DFT results

Calculations on Al2CO [I-42d] with PBEsol yield an ε(0) of 11.5.